Relaxed structures from a DFT study of interstitial Ti at the 30° Shockley partial in Ge (Fd-3m)

They can include metastable forms and reference structures, such as a clean host or a free molecule. Learned potentials proposed many of the starting structures, and made any amorphous part.

The defect in the dipole's cell (Ge576Ti, charge +2, net moment 2 μB), relaxed in r2SCAN:
577
Lattice="21.4749 -19.7064 0.976 20.3655 19.7064 -0.8394 0 0 16.0607" pbc="T T T"
Ge 12.515 9.42 -0.338
Ge 28.765 10.257 -0.284
Ge 17.224 6.145 -0.163
Ge 26.49 6.966 -0.192
Ge 26.467 9.415 -0.199
Ge 14.854 10.232 -0.216
Ge 14.881 12.702 -0.192
Ge 21.933 2.858 -0.054
Ge 17.278 3.687 -0.094
Ge 24.234 3.687 -0.087
Ge 24.185 6.14 -0.135
Ge 19.545 6.958 -0.134
Ge 19.525 9.416 -0.149
Ge 21.843 10.234 -0.145
Ge 21.852 12.692 -0.115
Ge 17.221 13.512 -0.125
Ge 24.166 13.514 -0.143
Ge 24.205 15.97 -0.075
Ge 17.284 15.973 -0.046
Ge 19.623 16.804 -0.022
Ge 19.742 -0.416 0.086
Ge 15.199 0.407 0.072
Ge 22.041 0.403 0.062
Ge 12.934 -0.426 0.153
Ge 12.969 -2.896 0.286
Ge 26.888 -2.87 0.265
Ge 29.327 -6.954 0.423
Ge 10.743 -6.292 0.456
Ge 31.663 -6.102 0.525
Ge 10.739 -3.887 0.458
Ge 31.663 -3.607 0.459
Ge 8.409 -7.018 0.586
Ge 6.14 -2.894 0.702
Ge 34.033 -2.852 0.873
Ge 6.203 -0.409 0.878
Ge 3.947 0.427 0.976
Ge 41.3 -0.43 1.11
Ge 39.015 0.41 1.169
Ge 4.236 2.885 1.203
Ge 34.259 -0.4 1.342
Ge 6.604 3.687 1.282
Ge 34.641 3.758 1.427
Ge 6.651 6.154 1.368
Ge 34.634 6.254 1.482
Ge 8.999 6.938 1.58
Ge 11.348 10.264 1.64
Ge 32.216 2.959 1.697
Ge 13.712 6.136 1.746
Ge 29.955 7.018 1.66
Ge 29.934 9.459 1.697
Ge 9.599 -0.65 1.794
Ge 11.434 2.811 1.753
Ge 13.754 3.671 1.831
Ge 27.685 3.707 1.832
Ge 27.66 6.161 1.81
Ge 16.04 6.958 1.828
Ge 16.029 9.421 1.807
Ge 25.309 10.23 1.818
Ge 25.311 12.679 1.845
Ge 18.455 2.862 1.938
Ge 25.395 2.858 1.922
Ge 20.767 3.681 1.942
Ge 20.71 6.137 1.883
Ge 23.022 6.957 1.872
Ge 22.999 9.41 1.859
Ge 18.358 10.235 1.855
Ge 18.376 12.696 1.886
Ge 20.701 13.516 1.903
Ge 30.081 -0.416 2.004
Ge 25.546 0.403 2.013
Ge 20.755 15.974 1.978
Ge 23.076 16.805 1.957
Ge 16.285 -0.417 2.134
Ge 23.244 -0.421 2.059
Ge 11.748 0.385 2.133
Ge 18.585 0.409 2.091
Ge 18.784 -16.825 2.184
Ge 21.102 -15.984 2.169
Ge 21.149 -13.526 2.245
Ge 21.066 -3.688 2.208
Ge 16.422 -2.872 2.224
Ge 23.379 -2.874 2.212
Ge 16.578 -12.671 2.302
Ge 23.475 -12.707 2.263
Ge 16.537 -10.22 2.324
Ge 23.485 -10.246 2.295
Ge 18.851 -9.41 2.291
Ge 25.815 -9.434 2.343
Ge 18.817 -6.957 2.278
Ge 25.798 -6.971 2.322
Ge 14.175 -6.157 2.344
Ge 21.131 -6.144 2.267
Ge 14.129 -3.703 2.292
Ge 28.079 -3.689 2.318
Ge 11.879 -9.439 2.43
Ge 28.127 -6.154 2.403
Ge 9.58 -3.006 2.433
Ge 30.403 -2.84 2.395
Ge 32.231 0.615 2.366
Ge 30.494 -10.282 2.51
Ge 11.88 -7 2.477
Ge 32.843 -6.956 2.57
Ge 7.252 -6.214 2.611
Ge 7.276 -3.776 2.655
Ge 35.191 -6.171 2.78
Ge 7.577 0.376 2.802
Ge 35.238 -3.702 2.866
Ge 37.607 -2.903 2.945
Ge 2.833 -0.428 2.977
Ge 0.55 0.415 3.038
Ge 37.903 -0.443 3.172
Ge 35.637 0.371 3.264
Ge 7.802 2.823 3.272
Ge 35.758 2.847 3.451
Ti 33.405 4.604 3.559
Ge 10.177 6.079 3.624
Ge 33.479 7.141 3.577
Ge 10.173 3.583 3.686
Ge 30.924 3.836 3.694
Ge 31.064 6.288 3.695
Ge 12.512 6.936 3.725
Ge 12.516 9.42 3.679
Ge 28.78 10.244 3.734
Ge 26.496 6.972 3.823
Ge 26.471 9.423 3.816
Ge 14.852 10.238 3.801
Ge 14.874 12.71 3.829
Ge 28.722 2.812 3.872
Ge 14.948 2.855 3.884
Ge 17.27 3.679 3.923
Ge 24.245 3.685 3.932
Ge 17.216 6.139 3.853
Ge 24.191 6.139 3.877
Ge 19.539 6.956 3.882
Ge 19.523 9.414 3.865
Ge 21.842 10.235 3.869
Ge 21.859 12.693 3.898
Ge 17.214 13.514 3.897
Ge 24.176 13.515 3.87
Ge 24.225 15.973 3.934
Ge 28.894 0.353 3.998
Ge 21.943 2.86 3.96
Ge 17.27 15.975 3.979
Ge 19.607 16.805 4
Ge 19.791 -0.412 4.088
Ge 26.613 -0.436 4.079
Ge 15.073 0.403 4.122
Ge 22.09 0.407 4.065
Ge 22.227 -16.82 4.17
Ge 17.673 -15.968 4.216
Ge 24.565 -15.987 4.195
Ge 17.595 -3.688 4.232
Ge 24.551 -3.703 4.245
Ge 19.898 -2.867 4.205
Ge 12.766 -0.452 4.232
Ge 17.696 -13.516 4.295
Ge 24.625 -13.527 4.275
Ge 20.009 -12.694 4.266
Ge 26.964 -12.716 4.341
Ge 20.001 -10.237 4.296
Ge 15.397 -9.403 4.35
Ge 22.322 -9.425 4.3
Ge 15.35 -6.952 4.342
Ge 22.293 -6.967 4.285
Ge 24.615 -6.16 4.314
Ge 17.659 -6.141 4.288
Ge 12.971 -2.899 4.309
Ge 26.867 -2.881 4.286
Ge 26.988 -10.247 4.366
Ge 13.062 -10.147 4.435
Ge 29.333 -6.953 4.439
Ge 29.327 -9.437 4.488
Ge 10.695 -6.165 4.485
Ge 31.673 -6.105 4.537
Ge 10.682 -3.702 4.492
Ge 31.683 -3.611 4.473
Ge 8.404 -7.014 4.602
Ge 6.184 -2.925 4.708
Ge 6.401 -0.458 4.824
Ge 34.072 -2.869 4.874
Ge 4.099 0.406 4.94
Ge 32.301 0.621 4.926
Ge 41.232 -0.43 5.171
Ge 38.945 0.41 5.246
Ge 4.258 2.875 5.206
Ge 34.447 -0.43 5.253
Ge 6.618 3.678 5.277
Ge 6.66 6.148 5.373
Ge 32.259 2.968 5.605
Ge 34.668 3.765 5.577
Ge 34.63 6.275 5.623
Ge 9.005 6.937 5.59
Ge 29.932 9.459 5.737
Ge 11.347 10.266 5.656
Ge 11.403 2.793 5.783
Ge 13.701 6.123 5.766
Ge 27.65 6.161 5.827
Ge 16.033 6.949 5.844
Ge 29.947 7.018 5.758
Ge 16.027 9.415 5.819
Ge 25.307 10.227 5.836
Ge 30.256 -0.382 5.94
Ge 18.46 2.863 5.95
Ge 13.737 3.652 5.852
Ge 27.673 3.71 5.902
Ge 20.712 6.137 5.895
Ge 23.023 6.956 5.884
Ge 22.998 9.409 5.872
Ge 18.357 10.23 5.869
Ge 18.38 12.691 5.898
Ge 25.305 12.675 5.866
Ge 20.706 13.514 5.914
Ge 25.386 2.859 5.956
Ge 20.77 3.682 5.955
Ge 20.763 15.973 5.985
Ge 23.087 16.807 5.963
Ge 16.323 -0.418 6.099
Ge 23.216 -0.422 6.109
Ge 18.613 0.41 6.073
Ge 25.507 0.404 6.087
Ge 18.766 -16.824 6.216
Ge 21.091 -15.983 6.194
Ge 21.063 -3.689 6.227
Ge 16.427 -2.873 6.232
Ge 23.374 -2.875 6.232
Ge 21.145 -13.524 6.269
Ge 16.575 -12.663 6.319
Ge 23.471 -12.701 6.283
Ge 23.486 -10.239 6.312
Ge 18.852 -9.408 6.311
Ge 18.815 -6.955 6.301
Ge 25.806 -6.961 6.338
Ge 21.128 -6.144 6.287
Ge 14.135 -3.706 6.313
Ge 28.098 -3.668 6.331
Ge 11.574 0.358 6.256
Ge 16.538 -10.215 6.355
Ge 25.817 -9.427 6.361
Ge 11.884 -7.005 6.447
Ge 14.181 -6.16 6.357
Ge 28.14 -6.14 6.415
Ge 30.437 -2.819 6.401
Ge 30.495 -10.284 6.525
Ge 11.879 -9.441 6.473
Ge 32.838 -6.954 6.591
Ge 7.244 -6.22 6.634
Ge 9.547 -2.996 6.583
Ge 7.253 -3.784 6.704
Ge 35.182 -6.165 6.807
Ge 35.226 -3.694 6.904
Ge 2.902 -0.426 6.934
Ge 7.391 0.413 6.926
Ge 37.588 -2.897 6.973
Ge 0.616 0.415 7.008
Ge 37.753 -0.429 7.24
Ge 9.528 -0.644 7.257
Ge 7.765 2.846 7.305
Ge 35.442 0.414 7.363
Ge 35.696 2.872 7.565
Ge 10.168 6.083 7.643
Ge 33.414 7.043 7.62
Ge 10.154 3.59 7.708
Ge 31.143 3.719 7.702
Ge 31.132 6.176 7.714
Ge 12.507 6.936 7.742
Ge 12.515 9.419 7.693
Ge 26.487 6.965 7.845
Ge 26.466 9.414 7.833
Ge 14.854 10.232 7.814
Ge 28.764 10.255 7.754
Ge 14.882 12.701 7.838
Ge 14.964 2.854 7.896
Ge 28.86 2.884 7.882
Ge 17.278 3.687 7.937
Ge 17.224 6.145 7.867
Ge 24.182 6.139 7.894
Ge 19.545 6.959 7.896
Ge 19.525 9.416 7.881
Ge 21.844 10.234 7.885
Ge 21.852 12.692 7.916
Ge 17.221 13.512 7.906
Ge 24.167 13.514 7.888
Ge 29.062 0.438 7.958
Ge 21.932 2.858 7.979
Ge 24.231 3.687 7.957
Ge 17.284 15.972 7.985
Ge 24.205 15.97 7.955
Ge 19.622 16.805 8.008
Ge 19.742 -0.416 8.117
Ge 26.755 -0.418 8.064
Ge 15.199 0.407 8.103
Ge 22.04 0.404 8.095
Ge 22.241 -16.82 8.18
Ge 17.639 -15.972 8.243
Ge 24.578 -15.99 8.199
Ge 19.889 -2.869 8.222
Ge 12.934 -0.426 8.183
Ge 17.679 -13.515 8.323
Ge 24.632 -13.529 8.283
Ge 19.998 -12.697 8.286
Ge 20.002 -10.238 8.315
Ge 22.322 -9.422 8.317
Ge 22.3 -6.963 8.301
Ge 24.623 -6.15 8.328
Ge 17.644 -6.142 8.307
Ge 17.586 -3.687 8.25
Ge 24.564 -3.691 8.259
Ge 12.969 -2.896 8.318
Ge 26.887 -2.87 8.299
Ge 26.971 -12.724 8.351
Ge 26.99 -10.253 8.379
Ge 15.368 -9.415 8.373
Ge 15.337 -6.965 8.363
Ge 13.055 -10.219 8.464
Ge 29.326 -9.438 8.502
Ge 29.328 -6.953 8.456
Ge 10.743 -6.292 8.496
Ge 10.739 -3.887 8.491
Ge 31.666 -3.605 8.498
Ge 8.408 -7.019 8.614
Ge 31.663 -6.1 8.557
Ge 6.14 -2.895 8.733
Ge 34.037 -2.848 8.91
Ge 6.203 -0.409 8.908
Ge 3.947 0.427 9.006
Ge 41.299 -0.43 9.14
Ge 39.014 0.412 9.203
Ge 4.235 2.885 9.234
Ge 6.604 3.687 9.312
Ge 34.257 -0.401 9.386
Ge 6.651 6.153 9.399
Ge 34.546 3.785 9.556
Ge 34.595 6.221 9.584
Ge 8.999 6.938 9.61
Ge 29.946 7.021 9.716
Ge 29.94 9.459 9.729
Ge 11.348 10.264 9.671
Ge 9.599 -0.65 9.823
Ge 11.435 2.811 9.783
Ge 32.252 2.99 9.751
Ge 13.713 6.136 9.777
Ge 27.659 6.157 9.839
Ge 16.029 9.421 9.837
Ge 13.754 3.671 9.862
Ge 27.702 3.704 9.896
Ge 20.711 6.137 9.914
Ge 16.041 6.958 9.858
Ge 23.023 6.957 9.904
Ge 22.999 9.41 9.89
Ge 18.358 10.235 9.885
Ge 25.309 10.229 9.851
Ge 18.376 12.695 9.917
Ge 25.312 12.678 9.875
Ge 20.701 13.516 9.933
Ge 18.455 2.863 9.969
Ge 25.411 2.863 9.957
Ge 20.767 3.681 9.976
Ge 20.755 15.974 10.008
Ge 23.076 16.805 9.987
Ge 23.247 -0.42 10.091
Ge 30.085 -0.403 10.05
Ge 18.585 0.409 10.122
Ge 25.546 0.408 10.05
Ge 18.774 -16.821 10.226
Ge 21.095 -15.984 10.201
Ge 21.067 -3.688 10.239
Ge 23.379 -2.873 10.244
Ge 16.285 -0.416 10.164
Ge 11.748 0.385 10.164
Ge 21.149 -13.526 10.281
Ge 16.535 -12.675 10.341
Ge 23.474 -12.707 10.295
Ge 23.485 -10.246 10.327
Ge 18.844 -9.412 10.324
Ge 18.816 -6.959 10.311
Ge 21.129 -6.144 10.299
Ge 14.129 -3.704 10.323
Ge 16.422 -2.871 10.256
Ge 16.533 -10.227 10.367
Ge 25.814 -9.434 10.374
Ge 25.798 -6.971 10.353
Ge 14.174 -6.157 10.379
Ge 28.127 -6.152 10.435
Ge 28.081 -3.687 10.351
Ge 30.401 -2.83 10.428
Ge 32.235 0.633 10.385
Ge 30.494 -10.283 10.54
Ge 11.889 -9.443 10.497
Ge 11.881 -7.006 10.514
Ge 9.579 -3.005 10.465
Ge 32.843 -6.956 10.601
Ge 7.253 -6.216 10.643
Ge 7.276 -3.777 10.685
Ge 35.192 -6.173 10.811
Ge 7.577 0.376 10.832
Ge 35.241 -3.707 10.897
Ge 37.608 -2.903 10.976
Ge 2.833 -0.429 11.007
Ge 0.549 0.414 11.068
Ge 37.896 -0.444 11.202
Ge 35.64 0.392 11.3
Ge 7.802 2.823 11.302
Ge 35.708 2.878 11.481
Ge 33.425 7.026 11.6
Ge 10.173 3.583 11.716
Ge 31.084 3.887 11.719
Ge 10.177 6.079 11.654
Ge 31.093 6.293 11.724
Ge 12.516 9.42 11.709
Ge 12.512 6.936 11.756
Ge 26.474 9.422 11.847
Ge 14.852 10.237 11.832
Ge 28.783 10.243 11.766
Ge 14.948 2.855 11.914
Ge 28.861 2.884 11.896
Ge 17.217 6.139 11.884
Ge 24.195 6.139 11.908
Ge 19.54 6.956 11.913
Ge 26.498 6.972 11.854
Ge 19.524 9.415 11.895
Ge 21.843 10.235 11.9
Ge 14.875 12.708 11.859
Ge 21.859 12.693 11.928
Ge 17.214 13.513 11.927
Ge 24.177 13.514 11.9
Ge 28.898 0.414 12.027
Ge 21.948 2.861 11.991
Ge 17.27 3.68 11.954
Ge 24.25 3.685 11.964
Ge 17.271 15.974 12.009
Ge 24.226 15.973 11.964
Ge 19.607 16.804 12.031
Ge 19.792 -0.413 12.119
Ge 26.634 -0.42 12.109
Ge 22.09 0.407 12.096
Ge 22.223 -16.821 12.201
Ge 24.563 -15.988 12.225
Ge 19.897 -2.867 12.235
Ge 15.073 0.404 12.152
Ge 17.64 -15.976 12.254
Ge 17.682 -13.519 12.324
Ge 24.626 -13.527 12.305
Ge 19.996 -12.697 12.295
Ge 20 -10.239 12.327
Ge 22.319 -9.424 12.33
Ge 22.294 -6.967 12.316
Ge 24.616 -6.156 12.344
Ge 17.654 -6.143 12.318
Ge 17.595 -3.691 12.263
Ge 24.557 -3.699 12.275
Ge 12.971 -2.898 12.339
Ge 26.871 -2.868 12.316
Ge 12.766 -0.452 12.262
Ge 26.965 -12.716 12.371
Ge 26.988 -10.247 12.396
Ge 15.37 -9.412 12.381
Ge 15.348 -6.963 12.373
Ge 13.07 -10.251 12.464
Ge 29.327 -9.437 12.518
Ge 29.333 -6.954 12.469
Ge 10.696 -6.163 12.517
Ge 10.682 -3.702 12.523
Ge 31.683 -3.61 12.502
Ge 8.405 -7.016 12.633
Ge 31.672 -6.104 12.567
Ge 6.184 -2.926 12.738
Ge 34.072 -2.871 12.901
Ge 6.401 -0.459 12.854
Ge 4.1 0.406 12.97
Ge 32.308 0.624 12.952
Ge 41.232 -0.431 13.201
Ge 4.258 2.874 13.235
Ge 34.444 -0.438 13.273
Ge 38.945 0.409 13.272
Ge 6.618 3.678 13.307
Ge 6.66 6.148 13.403
Ge 34.572 3.791 13.486
Ge 32.29 2.979 13.613
Ge 34.603 6.225 13.571
Ge 9.005 6.936 13.62
Ge 11.346 10.266 13.686
Ge 11.403 2.793 13.813
Ge 13.701 6.124 13.797
Ge 29.945 7.024 13.764
Ge 29.941 9.461 13.768
Ge 30.261 -0.378 13.95
Ge 13.736 3.653 13.883
Ge 27.698 3.706 13.897
Ge 20.714 6.137 13.926
Ge 27.656 6.159 13.858
Ge 16.033 6.949 13.875
Ge 23.026 6.956 13.914
Ge 16.027 9.415 13.85
Ge 22.998 9.409 13.903
Ge 18.357 10.229 13.9
Ge 25.308 10.226 13.865
Ge 18.38 12.691 13.928
Ge 25.306 12.675 13.897
Ge 20.706 13.514 13.944
Ge 18.46 2.864 13.98
Ge 25.408 2.863 13.981
Ge 20.77 3.682 13.984
Ge 20.763 15.972 14.015
Ge 23.087 16.806 13.993
Ge 16.323 -0.418 14.129
Ge 23.22 -0.421 14.139
Ge 18.613 0.41 14.103
Ge 25.509 0.409 14.111
Ge 18.762 -16.823 14.24
Ge 21.086 -15.983 14.225
Ge 21.145 -13.525 14.293
Ge 16.542 -12.672 14.342
Ge 23.47 -12.701 14.311
Ge 23.485 -10.24 14.341
Ge 18.846 -9.411 14.338
Ge 18.814 -6.958 14.329
Ge 21.127 -6.145 14.316
Ge 14.135 -3.707 14.343
Ge 21.064 -3.69 14.257
Ge 16.427 -2.873 14.261
Ge 23.375 -2.874 14.261
Ge 11.574 0.359 14.287
Ge 16.535 -10.224 14.374
Ge 25.816 -9.427 14.391
Ge 25.806 -6.962 14.367
Ge 14.179 -6.16 14.384
Ge 28.138 -6.14 14.444
Ge 28.098 -3.669 14.358
Ge 30.432 -2.813 14.425
Ge 11.892 -9.452 14.47
Ge 11.887 -7.016 14.473
Ge 30.495 -10.284 14.554
Ge 32.837 -6.955 14.619
Ge 9.546 -2.994 14.613
Ge 7.245 -6.221 14.664
Ge 7.253 -3.785 14.735
Ge 35.182 -6.167 14.837
Ge 35.225 -3.696 14.929
Ge 37.588 -2.898 15.002
Ge 2.902 -0.426 14.964
Ge 0.616 0.414 15.037
Ge 7.39 0.414 14.956
Ge 9.528 -0.643 15.288
Ge 37.753 -0.43 15.266
Ge 7.765 2.846 15.335
Ge 35.442 0.413 15.377
Ge 35.689 2.876 15.427
Ge 33.42 7.029 15.585
Ge 10.154 3.59 15.738
Ge 31.149 3.713 15.695
Ge 10.168 6.084 15.674
Ge 31.136 6.171 15.721
Ge 12.506 6.937 15.772
Ge 14.964 2.854 15.926
Ge 28.865 2.882 15.897
Ge 29.066 0.435 15.971
Ge 26.757 -0.419 16.087
Ge 22.244 -16.821 16.206
Ge 24.58 -15.99 16.228
Ge 17.638 -15.974 16.275
Ge 17.683 -13.516 16.328
Ge 24.632 -13.529 16.312
Ge 20 -12.697 16.309
Ge 20.002 -10.238 16.34
Ge 22.322 -9.422 16.346
Ge 22.3 -6.963 16.329
Ge 17.644 -6.143 16.334
Ge 17.586 -3.688 16.28
Ge 24.564 -3.691 16.287
Ge 19.889 -2.87 16.251
Ge 26.971 -12.724 16.381
Ge 26.989 -10.253 16.409
Ge 15.369 -9.417 16.391
Ge 15.337 -6.967 16.389
Ge 24.623 -6.15 16.357
Ge 13.058 -10.229 16.47
Ge 29.326 -9.438 16.532
